| formula | system | theory | remark | C_Q (e²qQ/h) of ¹⁷O [MHz] |
|---|---|---|---|---|
| Ga-Zn-O in the amorphous phase (Ga:Zn at. ratio 1:5) | O atom (bonded to 4 Zn; 2.84 Å from the defect) at interstitial H (charge +1; as a hydroxyl; nearest metals Zn at 2.4 Å, Zn at 2.5 Å, Zn at 2.5 Å, Zn at 2.6 Å and Zn at 2.6 Å) | LAK on r2SCAN geometries | such values missed their lab check; a learned potential made the glass | -1.11 |